formula	functional	remark	result
amorphous Se₀.₄Te₀.₃₅Ge₀.₁₅P₀.₁	r2SCAN with HSE06's shift	a learned potential made the glass	refractive index at 1550 nm 3.148
amorphous Si₀.₉₅Ba₀.₀₅Ox	r2SCAN+rVV10	a learned potential made the glass	density 2.481 g/cm³; Young's modulus 69.8 GPa; mean coordination of the cations 4.18; mean bond length 1.729 Å; formation energy -2.99 eV/atom